Relaxed structures from a DFT study of Ga on Al's site at the Al core of the 30° Shockley partial in AlSb (F-43m)

They can include metastable forms and reference structures, such as a clean host or a free molecule. Learned potentials proposed many of the starting structures, and made any amorphous part.

The defect in the dipole's cell (Al287GaSb288, charge -2), relaxed in r2SCAN:
576
Lattice="23.3494 -21.4254 1.0394 22.1577 21.4254 -0.9375 0 0 17.4789" pbc="T T T"
Sb 13.612 10.246 -0.404
Al 16.152 11.129 -0.265
Al 31.301 11.158 -0.323
Sb 18.729 6.681 -0.217
Sb 26.314 6.674 -0.179
Al 21.257 7.564 -0.179
Al 28.828 7.565 -0.236
Sb 21.233 10.24 -0.19
Sb 28.797 10.235 -0.237
Al 23.759 11.13 -0.182
Sb 16.181 13.813 -0.235
Al 18.721 14.698 -0.154
Al 26.287 14.704 -0.17
Al 26.386 4.002 -0.121
Sb 23.765 13.806 -0.14
Sb 18.786 17.374 -0.059
Sb 26.323 17.378 -0.084
Al 16.519 0.436 0.029
Al 21.325 18.282 -0.028
Sb 14.047 -0.47 0.059
Al 29.271 -3.115 0.248
Al 14.111 -3.145 0.274
Sb 31.913 -7.559 0.418
Sb 34.464 -3.906 0.412
Al 11.687 -6.812 0.503
Al 34.445 -6.611 0.52
Sb 11.674 -4.185 0.507
Sb 9.144 -7.616 0.655
Al 6.679 -3.123 0.799
Al 37.024 -3.064 0.912
Sb 6.763 -0.439 1.01
Al 4.296 0.466 1.06
Sb 44.864 -0.462 1.18
Al 42.374 0.449 1.238
Sb 4.613 3.135 1.33
Sb 37.19 -0.405 1.373
Al 7.19 3.991 1.415
Sb 7.242 6.68 1.502
Al 37.577 4.08 1.621
Sb 37.622 6.74 1.66
Al 9.794 7.541 1.691
Sb 12.43 3.055 1.815
Sb 35.07 3.259 1.81
Al 32.591 7.622 1.803
Sb 32.573 10.28 1.833
Al 12.344 11.17 1.756
Al 14.954 3.988 1.941
Sb 14.909 6.673 1.86
Sb 30.097 6.682 1.939
Sb 17.43 10.244 1.933
Al 30.16 4.007 2.002
Sb 22.529 6.674 2.014
Al 17.442 7.564 1.954
Al 25.049 7.562 2.007
Sb 25.017 10.234 1.999
Al 19.963 11.13 1.992
Al 27.536 11.125 1.957
Sb 19.98 13.808 2.033
Sb 27.53 13.793 1.997
Sb 32.74 -0.451 2.114
Sb 20.078 3.114 2.058
Sb 27.655 3.11 2.067
Al 22.597 4 2.075
Al 22.51 14.702 2.054
Sb 22.562 17.377 2.148
Al 25.09 18.287 2.124
Sb 10.37 -0.654 2.176
Sb 25.309 -0.457 2.214
Al 12.755 0.407 2.222
Al 20.244 0.444 2.22
Al 27.818 0.437 2.174
Sb 17.748 -0.452 2.25
Sb 20.394 -18.296 2.4
Al 22.917 -17.391 2.366
Sb 22.992 -14.714 2.445
Al 22.992 -6.687 2.445
Sb 22.931 -4.014 2.369
Al 17.871 -3.124 2.386
Al 25.451 -3.128 2.375
Al 17.975 -13.803 2.507
Al 25.522 -13.823 2.457
Sb 17.98 -11.134 2.531
Sb 25.548 -11.145 2.483
Al 28.082 -10.261 2.532
Al 20.496 -10.247 2.483
Sb 20.473 -7.574 2.461
Sb 28.074 -7.582 2.498
Al 15.423 -6.698 2.534
Sb 15.372 -4.028 2.464
Sb 30.565 -4.01 2.476
Al 33.091 -3.074 2.528
Al 30.607 -6.688 2.578
Al 35.052 0.721 2.62
Sb 33.167 -11.183 2.684
Al 12.943 -10.289 2.665
Sb 12.931 -7.636 2.691
Sb 35.715 -7.555 2.738
Al 10.404 -3.231 2.671
Al 7.884 -6.737 2.859
Sb 7.894 -4.082 2.939
Al 38.265 -6.701 2.98
Sb 38.322 -4.021 3.073
Al 40.886 -3.144 3.175
Sb 3.062 -0.455 3.237
Al 8.185 0.421 3.177
Al 0.575 0.456 3.301
Sb 41.139 -0.475 3.409
Al 38.646 0.399 3.513
Sb 8.491 3.08 3.599
Sb 38.799 3.099 3.755
Al 11.073 3.905 3.933
Sb 11.073 6.615 3.906
Al 36.369 7.618 3.863
Al 33.868 4.184 4.006
Sb 33.83 6.822 3.998
Al 13.607 7.549 4.021
Sb 13.612 10.248 3.966
Al 31.314 11.147 4.042
Al 28.835 7.573 4.129
Sb 28.801 10.243 4.131
Al 16.151 11.136 4.107
Sb 16.175 13.821 4.14
Sb 16.262 3.107 4.163
Sb 31.426 3.11 4.175
Al 18.787 4 4.224
Al 26.386 4 4.245
Sb 18.726 6.677 4.153
Sb 26.321 6.674 4.188
Al 21.254 7.562 4.192
Sb 21.233 10.238 4.178
Al 23.759 11.13 4.187
Sb 23.769 13.806 4.228
Al 18.716 14.7 4.222
Al 26.292 14.704 4.198
Al 31.521 0.414 4.324
Sb 23.876 3.11 4.269
Sb 18.773 17.377 4.324
Sb 26.337 17.38 4.283
Al 21.313 18.283 4.348
Sb 21.535 -0.452 4.405
Sb 29.023 -0.459 4.406
Al 16.451 0.436 4.413
Al 24.038 0.438 4.388
Sb 24.162 -18.29 4.544
Al 21.655 -3.123 4.542
Sb 13.956 -0.472 4.469
Al 19.143 -17.399 4.602
Al 26.706 -17.391 4.56
Sb 26.783 -14.711 4.644
Al 21.734 -13.823 4.637
Sb 24.261 -7.58 4.639
Al 19.207 -6.687 4.646
Sb 19.147 -4.016 4.572
Sb 26.732 -4.022 4.584
Al 14.1 -3.142 4.648
Al 29.257 -3.122 4.626
Sb 19.215 -14.72 4.675
Al 29.328 -13.833 4.715
Sb 21.753 -11.145 4.665
Sb 29.361 -11.146 4.73
Al 24.278 -10.256 4.664
Al 16.72 -10.247 4.726
Sb 16.697 -7.58 4.709
Al 26.789 -6.697 4.669
Sb 14.215 -11.154 4.828
Al 31.903 -10.257 4.845
Sb 31.917 -7.559 4.787
Sb 34.481 -3.907 4.778
Al 11.657 -6.725 4.875
Al 34.451 -6.614 4.887
Sb 11.619 -4.062 4.881
Sb 9.144 -7.617 5.022
Al 6.703 -3.141 5.164
Al 35.108 0.721 5.235
Al 37.063 -3.099 5.262
Sb 6.864 -0.461 5.333
Al 4.375 0.456 5.407
Sb 44.817 -0.46 5.573
Al 42.32 0.448 5.647
Sb 37.418 -0.473 5.724
Sb 4.628 3.13 5.694
Al 7.198 3.993 5.773
Sb 7.246 6.681 5.865
Al 37.604 4.082 5.957
Sb 37.631 6.741 6.024
Sb 35.113 3.237 6.136
Al 9.798 7.539 6.06
Al 12.343 11.171 6.126
Sb 12.409 3.052 6.186
Sb 14.903 6.665 6.232
Al 32.583 7.636 6.211
Sb 32.57 10.291 6.222
Al 14.943 3.977 6.315
Al 30.149 4.013 6.341
Sb 30.091 6.688 6.31
Al 17.438 7.558 6.323
Sb 17.429 10.239 6.3
Al 27.536 11.123 6.327
Sb 20.082 3.115 6.426
Sb 27.646 3.111 6.437
Al 22.6 4 6.444
Sb 22.531 6.674 6.382
Al 25.051 7.561 6.373
Sb 25.018 10.233 6.367
Al 19.963 11.126 6.361
Sb 19.984 13.802 6.4
Sb 27.528 13.79 6.37
Al 22.513 14.7 6.421
Sb 32.956 -0.392 6.471
Sb 22.569 17.375 6.511
Al 25.096 18.289 6.488
Sb 17.767 -0.454 6.59
Sb 25.277 -0.461 6.602
Al 12.645 0.403 6.633
Al 20.26 0.444 6.572
Al 27.774 0.438 6.576
Al 22.909 -17.392 6.739
Sb 22.926 -4.016 6.742
Al 17.874 -3.125 6.748
Al 25.445 -3.13 6.748
Sb 20.382 -18.297 6.775
Sb 22.989 -14.714 6.816
Al 25.519 -13.819 6.828
Sb 20.471 -7.574 6.834
Al 22.989 -6.689 6.817
Sb 15.377 -4.031 6.827
Sb 30.589 -3.989 6.841
Al 17.98 -13.8 6.873
Sb 17.981 -11.131 6.903
Sb 25.55 -11.14 6.853
Al 28.085 -10.255 6.904
Al 20.497 -10.246 6.854
Sb 28.083 -7.573 6.868
Al 15.427 -6.701 6.898
Al 30.618 -6.673 6.945
Al 33.12 -3.041 6.887
Al 12.942 -10.288 7.021
Sb 12.932 -7.635 7.023
Sb 33.168 -11.184 7.054
Sb 35.711 -7.555 7.111
Al 10.395 -3.236 7.13
Al 7.883 -6.742 7.23
Sb 7.884 -4.087 7.326
Al 38.258 -6.697 7.362
Sb 38.303 -4.014 7.471
Al 40.864 -3.134 7.557
Sb 10.421 -0.645 7.567
Sb 3.095 -0.453 7.572
Al 8.05 0.446 7.581
Al 0.609 0.457 7.644
Sb 41.044 -0.456 7.826
Al 38.542 0.477 7.97
Sb 8.468 3.092 7.973
Sb 38.782 3.15 8.139
Al 36.368 7.61 8.229
Al 11.063 3.897 8.31
Sb 11.068 6.609 8.279
Sb 13.612 10.245 8.335
Al 33.866 4.059 8.351
Sb 33.855 6.729 8.358
Al 13.602 7.546 8.39
Al 31.301 11.159 8.415
Sb 16.27 3.105 8.531
Sb 31.389 3.137 8.536
Sb 18.73 6.681 8.522
Al 28.828 7.565 8.503
Sb 21.234 10.24 8.549
Sb 28.796 10.235 8.502
Al 16.153 11.128 8.474
Sb 16.182 13.811 8.506
Al 31.605 0.475 8.615
Sb 23.874 3.109 8.642
Al 18.791 4.004 8.591
Al 26.385 4.002 8.618
Sb 26.313 6.674 8.56
Al 21.258 7.564 8.561
Al 23.759 11.13 8.557
Sb 23.766 13.805 8.599
Al 18.722 14.697 8.586
Al 26.287 14.704 8.569
Sb 29.098 -0.45 8.743
Sb 18.787 17.373 8.681
Sb 26.323 17.378 8.655
Al 21.326 18.281 8.711
Sb 14.047 -0.47 8.798
Sb 21.507 -0.453 8.784
Al 16.519 0.436 8.768
Al 24.01 0.436 8.77
Sb 24.17 -18.29 8.908
Al 26.713 -17.392 8.923
Sb 19.138 -4.015 8.944
Al 21.647 -3.124 8.914
Al 19.144 -17.392 8.98
Sb 19.213 -14.714 9.047
Sb 26.786 -14.712 9.009
Al 21.734 -13.82 9.009
Sb 21.756 -11.143 9.035
Al 24.28 -10.253 9.034
Sb 24.267 -7.577 9.008
Al 19.199 -6.687 9.017
Al 26.795 -6.691 9.037
Sb 26.742 -4.015 8.951
Al 14.111 -3.145 9.013
Al 29.269 -3.117 8.989
Al 29.331 -13.839 9.083
Sb 29.361 -11.151 9.099
Al 16.713 -10.252 9.096
Sb 16.687 -7.583 9.081
Sb 14.201 -11.152 9.197
Al 31.901 -10.258 9.214
Sb 31.912 -7.56 9.158
Al 11.687 -6.812 9.242
Sb 11.674 -4.184 9.246
Sb 34.463 -3.909 9.154
Al 34.445 -6.614 9.261
Sb 9.144 -7.615 9.393
Al 6.679 -3.123 9.538
Al 37.023 -3.067 9.654
Sb 6.763 -0.44 9.75
Al 4.297 0.466 9.799
Sb 44.868 -0.463 9.921
Al 42.38 0.449 9.98
Sb 37.191 -0.406 10.123
Sb 4.613 3.135 10.069
Al 7.19 3.991 10.155
Sb 7.242 6.68 10.241
Al 37.583 4.08 10.363
Sb 37.623 6.74 10.4
Al 9.794 7.54 10.43
Al 32.587 7.628 10.546
Al 12.344 11.169 10.495
Sb 12.43 3.055 10.554
Sb 35.071 3.27 10.56
Sb 14.909 6.673 10.6
Sb 32.571 10.285 10.574
Al 14.954 3.988 10.68
Al 30.157 4.009 10.745
Sb 30.095 6.684 10.679
Al 17.442 7.563 10.693
Al 25.049 7.562 10.746
Sb 17.43 10.244 10.672
Sb 25.017 10.234 10.738
Al 19.964 11.129 10.732
Al 27.536 11.125 10.696
Sb 27.53 13.793 10.737
Sb 20.078 3.115 10.797
Sb 27.653 3.111 10.807
Al 22.597 4 10.814
Sb 22.529 6.674 10.753
Sb 19.981 13.807 10.773
Al 22.511 14.701 10.794
Sb 10.37 -0.654 10.915
Sb 32.729 -0.456 10.864
Al 27.813 0.438 10.918
Sb 22.563 17.377 10.887
Al 25.091 18.287 10.864
Sb 17.748 -0.452 10.99
Sb 25.305 -0.457 10.954
Al 12.754 0.407 10.961
Al 20.244 0.444 10.959
Sb 20.396 -18.296 11.14
Al 22.918 -17.391 11.105
Sb 22.931 -4.014 11.108
Al 17.871 -3.124 11.125
Al 25.45 -3.128 11.116
Sb 22.992 -14.714 11.184
Al 17.975 -13.803 11.247
Al 25.523 -13.823 11.197
Sb 25.548 -11.145 11.222
Al 20.496 -10.247 11.222
Sb 20.473 -7.574 11.2
Sb 28.074 -7.582 11.238
Al 22.992 -6.687 11.185
Sb 15.372 -4.028 11.204
Sb 30.564 -4.011 11.217
Sb 17.98 -11.133 11.271
Al 28.082 -10.262 11.272
Al 15.423 -6.698 11.273
Al 30.606 -6.689 11.318
Al 33.091 -3.081 11.272
Al 35.037 0.725 11.33
Sb 33.167 -11.183 11.423
Al 12.943 -10.288 11.405
Sb 12.931 -7.635 11.431
Al 10.404 -3.23 11.41
Sb 35.716 -7.557 11.478
Al 7.884 -6.737 11.598
Al 38.265 -6.701 11.72
Sb 7.894 -4.082 11.679
Sb 38.322 -4.021 11.814
Al 40.886 -3.146 11.915
Al 8.185 0.421 11.916
Sb 3.064 -0.455 11.977
Al 0.578 0.456 12.042
Sb 41.142 -0.477 12.149
Al 38.652 0.398 12.264
Sb 8.491 3.08 12.339
Sb 38.804 3.099 12.496
Sb 11.073 6.615 12.646
Al 36.369 7.618 12.603
Al 11.073 3.905 12.672
Sb 33.829 6.826 12.738
Sb 13.613 10.247 12.706
Al 33.864 4.19 12.757
Al 13.607 7.549 12.76
Al 16.151 11.136 12.846
Al 31.313 11.149 12.783
Sb 16.262 3.107 12.903
Sb 31.423 3.111 12.915
Sb 18.727 6.677 12.893
Sb 26.32 6.675 12.928
Al 21.255 7.562 12.931
Al 28.834 7.574 12.87
Sb 21.233 10.238 12.918
Sb 28.801 10.244 12.871
Al 23.759 11.13 12.927
Sb 16.175 13.821 12.88
Al 26.292 14.704 12.938
Sb 23.874 3.11 13.009
Al 18.787 4 12.963
Al 26.384 4.001 12.986
Sb 23.769 13.806 12.967
Al 18.716 14.7 12.961
Sb 26.337 17.379 13.023
Sb 21.533 -0.452 13.145
Sb 29.02 -0.459 13.147
Al 24.036 0.439 13.129
Al 31.517 0.416 13.077
Sb 18.774 17.376 13.064
Al 21.313 18.282 13.087
Sb 13.956 -0.472 13.208
Al 16.451 0.437 13.152
Sb 24.162 -18.29 13.283
Al 19.146 -17.398 13.342
Al 26.706 -17.391 13.299
Sb 19.147 -4.016 13.312
Sb 26.732 -4.022 13.324
Al 21.655 -3.123 13.282
Sb 19.216 -14.719 13.415
Sb 26.783 -14.711 13.383
Al 21.735 -13.822 13.377
Sb 21.753 -11.145 13.405
Al 24.278 -10.256 13.404
Sb 16.697 -7.579 13.449
Sb 24.261 -7.58 13.379
Al 19.207 -6.687 13.385
Al 26.789 -6.697 13.409
Al 14.1 -3.142 13.387
Al 29.256 -3.121 13.367
Al 29.328 -13.833 13.455
Sb 29.361 -11.146 13.47
Al 16.72 -10.247 13.466
Sb 31.917 -7.559 13.527
Sb 34.483 -3.909 13.519
Sb 14.215 -11.153 13.568
Al 31.903 -10.257 13.585
Al 11.657 -6.724 13.615
Al 34.451 -6.614 13.627
Sb 11.618 -4.062 13.62
Sb 9.143 -7.615 13.762
Al 6.704 -3.141 13.904
Ga 35.108 0.727 13.882
Al 37.062 -3.09 14
Sb 6.865 -0.461 14.073
Al 4.376 0.456 14.148
Sb 44.818 -0.46 14.313
Al 42.321 0.448 14.386
Sb 4.628 3.13 14.433
Sb 37.396 -0.462 14.458
Al 7.199 3.993 14.512
Sb 7.247 6.681 14.605
Al 37.6 4.079 14.696
Sb 37.63 6.739 14.763
Al 9.798 7.539 14.799
Sb 12.409 3.052 14.925
Sb 35.117 3.213 14.862
Al 12.344 11.171 14.866
Sb 14.903 6.665 14.972
Sb 30.09 6.689 15.049
Al 32.582 7.637 14.952
Sb 17.429 10.239 15.039
Sb 32.57 10.292 14.962
Al 14.943 3.977 15.054
Al 30.147 4.014 15.081
Sb 22.531 6.674 15.122
Al 17.438 7.558 15.063
Al 25.051 7.561 15.113
Sb 25.017 10.233 15.107
Al 19.963 11.126 15.1
Al 27.536 11.123 15.067
Sb 19.984 13.802 15.139
Sb 27.528 13.791 15.11
Sb 32.986 -0.378 15.193
Sb 20.082 3.115 15.166
Sb 27.645 3.111 15.177
Al 22.6 4 15.184
Al 22.513 14.7 15.161
Al 25.096 18.289 15.228
Sb 17.766 -0.454 15.33
Sb 25.276 -0.461 15.341
Al 20.259 0.445 15.312
Al 27.772 0.438 15.317
Sb 22.569 17.375 15.25
Al 12.645 0.403 15.372
Sb 20.383 -18.297 15.515
Al 22.91 -17.392 15.479
Sb 22.926 -4.016 15.481
Al 17.874 -3.125 15.487
Al 25.445 -3.13 15.488
Sb 22.989 -14.713 15.555
Al 17.979 -13.801 15.612
Al 25.52 -13.819 15.568
Sb 17.981 -11.132 15.642
Sb 25.551 -11.139 15.592
Al 28.086 -10.254 15.643
Al 20.497 -10.246 15.594
Sb 20.471 -7.574 15.573
Sb 28.085 -7.571 15.607
Al 15.427 -6.7 15.637
Al 22.989 -6.689 15.557
Sb 15.376 -4.031 15.567
Sb 30.594 -3.983 15.58
Al 33.125 -3.028 15.623
Al 30.62 -6.669 15.685
Sb 33.168 -11.184 15.794
Al 12.942 -10.288 15.76
Sb 12.932 -7.635 15.763
Sb 35.712 -7.555 15.85
Al 10.395 -3.236 15.87
Al 7.882 -6.741 15.97
Al 38.258 -6.695 16.1
Sb 7.884 -4.087 16.066
Sb 38.303 -4.012 16.207
Al 40.863 -3.133 16.295
Sb 10.421 -0.645 16.308
Sb 3.094 -0.453 16.312
Al 8.051 0.446 16.321
Al 0.608 0.456 16.384
Sb 41.037 -0.455 16.56
Al 38.532 0.479 16.701
Sb 8.468 3.092 16.713
Sb 38.781 3.151 16.878
Al 11.063 3.897 17.05
Sb 11.068 6.609 17.019
Al 36.368 7.608 16.968
Al 33.871 4.046 17.079
Sb 33.858 6.72 17.092
Al 13.602 7.547 17.13
Al 31.62 0.473 17.339
Sb 16.27 3.105 17.271
Sb 31.391 3.135 17.272
Al 18.79 4.005 17.331
Sb 23.874 3.109 17.382
Sb 21.508 -0.453 17.523
Sb 29.107 -0.448 17.477
Al 24.01 0.436 17.511
Sb 24.17 -18.29 17.648
Al 19.142 -17.392 17.719
Al 26.713 -17.392 17.662
Sb 26.786 -14.712 17.748
Al 21.734 -13.82 17.748
Sb 24.267 -7.576 17.747
Sb 19.138 -4.015 17.683
Sb 26.743 -4.014 17.69
Al 21.647 -3.124 17.653
Sb 19.213 -14.714 17.786
Al 29.332 -13.839 17.823
Sb 29.362 -11.15 17.839
Sb 21.756 -11.143 17.774
Al 16.712 -10.253 17.836
Al 24.281 -10.253 17.774
Sb 16.687 -7.583 17.821
Al 19.199 -6.687 17.756
Al 26.796 -6.69 17.776
Sb 14.201 -11.153 17.936
Al 31.901 -10.257 17.953
